First-principles data

r²SCAN predicts that Ba₂CuAu₃Sn₄ in P-4m2 has a Cu NQCC (absolute value) of 5.99 MHz and a highest NQR transition frequency for Cu of 2.99 MHz. r2SCAN+rVV10 predicts that NbO(N₂H₆)F₅·H₂O in Pnma has a volume per atom of 8.4 Å^3/atom. r²SCAN predicts that La₃YMg₄ in P4/mmm has a magnetic moment per atom of 0.01 Bohr magnetons per atom. r2SCAN+U predicts that Li4NiTaO6 in C2 has a Ni spin moment magnitude (with SOC) of 0.98 Bohr magnetons.